Calculated properties

α-cristobalite SiO₂(101) surface with 4.9 single silanols/nm², etch step (*O)SiF3 + H2O(g) → *OH + SiF3(OH)(g) (H2O breaking the last Si-O back bond), cell area 1.63 nm² | HSE06-D3(BJ)//r²SCAN+rVV10 (remark: not checked against measurements) | E_ads = E(surface + reactant) − E(surface) − E(reactant): -0.54 eV | net energy change from isolated reactants to isolated products: 0.40 eV | reaction energy from separated reactants to adsorbed products: -0.31 eV | E_des of the gaseous product: 0.71 eV
bare Si(100) surface with buckled (asymmetric) dimers ordered p(2×2), reaction SiMe3Cl → SiMe3* + Cl* (dissociative adsorption), 1.18 nm² supercell | r²SCAN+rVV10 (remark: not checked against measurements) | adsorption energy before reaction, E(adsorbed) − E(separated): -0.68 eV | reaction energy ΔE, separated reactants → product: -2.25 eV | reaction energy relative to the separated reactants, product at the best site found: -2.34 eV